formula	case	functional	remark	vertical (+2 → +1) level relative to the valence band maximum of 4H-SiC [eV]	Franck-Condon shift in the final state of the +2 → +1 charge transition [eV]	ΔQ between the relaxed geometries of charge states +2 and +1 [amu^½ Å]
V_O near the SiO2/4H-SiC interface, polar (0001) and (000-1) faces	4.0 Å into the amorphous SiO2 from interface 1, the Si face, (0001), of 4H-SiC against SiO2, at a site bonded to 2 Si	HSE06 hybrid DFT	one site in one model; one charge is only metastable; a nearby site is lower; a lower state of another sort isn't counted; this method missed its lab check; includes rebonding	3.20	3.40	15.5